CuGaSi2As4 (space group No. 82) by DFT (r2SCAN) => lightest principal electron mass 0.17 m0, effective electron mass mn* in the direction of largest mass 0.18 m0, m*_DOS,e 0.27 m0, splitting between the lowest and next conduction bands at the conduction band minimum 0.81 eV, minimum CB to CB+1 separation ΔE_min around the CBM 0.77 eV, energy separation between the CBM and the opposite-spin conduction band edge 0.00 eV
tin monoxide (space group No. 45) by r2SCAN+rVV10 => lightest principal electron mass 0.26 m0, effective electron mass mn* in the direction of largest mass 2.17 m0, m*_DOS,e 0.68 m0, splitting between the lowest and next conduction bands at the conduction band minimum 0.93 eV, minimum CB to CB+1 separation ΔE_min around the CBM 0.85 eV, hole effective mass in the lightest direction 0.35 m0
InGeO3 (space group P-31m) by DFT (r2SCAN) => lightest principal electron mass 0.19 m0, effective electron mass mn* in the direction of largest mass 0.32 m0, m*_DOS,e 0.27 m0, splitting between the lowest and next conduction bands at the conduction band minimum 3.83 eV, minimum CB to CB+1 separation ΔE_min around the CBM 3.58 eV, energy separation between the CBM and the opposite-spin conduction band edge 0.00 eV
rubidium auride (space group No. 221) by DFT (PBE) => lightest principal electron mass 0.27 m0, effective electron mass mn* in the direction of largest mass 0.27 m0, m*_DOS,e 0.70 m0, splitting between the lowest and next conduction bands at the conduction band minimum 4.34 eV, minimum CB to CB+1 separation ΔE_min around the CBM 4.20 eV, hole effective mass in the lightest direction 0.23 m0
TlIn2Cl3 (space group No. 63) by DFT (r2SCAN) => lightest principal electron mass 0.33 m0, effective electron mass mn* in the direction of largest mass 0.40 m0, m*_DOS,e 0.52 m0, splitting between the lowest and next conduction bands at the conduction band minimum 0.05 eV, minimum CB to CB+1 separation ΔE_min around the CBM 0.05 eV, hole effective mass in the lightest direction 0.22 m0
CsYTe2 (space group No. 166) by r2SCAN+rVV10 => lightest principal electron mass 0.42 m0, effective electron mass mn* in the direction of largest mass 0.61 m0, m*_DOS,e 1.22 m0, splitting between the lowest and next conduction bands at the conduction band minimum 1.95 eV, minimum CB to CB+1 separation ΔE_min around the CBM 1.84 eV, hole effective mass in the lightest direction 0.39 m0
Tl5Se2I (space group No. 140) by DFT (PBE) => lightest principal electron mass 0.187 m0, effective electron mass mn* in the direction of largest mass 0.337 m0, m*_DOS,e 0.313 m0, splitting between the lowest and next conduction bands at the conduction band minimum 0.10 eV, hole effective mass in the lightest direction 0.248 m0, largest principal effective mass of holes 0.667 m0
MgZrN2 (space group No. 166) by DFT (r2SCAN) => lightest principal electron mass 0.38 m0, effective electron mass mn* in the direction of largest mass 0.41 m0, m*_DOS,e 1.01 m0, splitting between the lowest and next conduction bands at the conduction band minimum 4.50 eV, minimum CB to CB+1 separation ΔE_min around the CBM 4.20 eV, hole effective mass in the lightest direction 0.75 m0